## Sc2In2Al3N7 (Cm)
TASK results
computed smallest direct gap: 3.068 eV

## C7H8O2Te (P-1)
HISS+SOC results
computed smallest direct gap: 3.146 eV

## Ga2TeSe4 (I4/m)
AM05 results
computed smallest direct gap: 1.774 eV

## C40 chromium disilicide, uniaxial [0001] strain of +1%, laterally clamped
GW (G₀W₀@PBE) results
computed smallest direct gap: 0.723 eV
measured: unstrained CrSi2 (P6222): smallest direct gap 0.67 eV (optical absorption)

## K3Mg2F7 (I4/mmm), (001) biaxial strain, ε = -3%
LAK results
computed smallest direct gap: 7.906 eV

## MgS (F-43m)
GW (G₀W₀@PBE) results
computed smallest direct gap: 4.966 eV

## Ca2ZrPdO6 (Fm-3m), at the lattice parameters of Ba2ZrPdO6
CAM-B3LYP results
computed smallest direct gap: 5.972 eV

## SbICl6 (P-421m)
r2SCAN+rVV10 results
computed smallest direct gap: 0.827 eV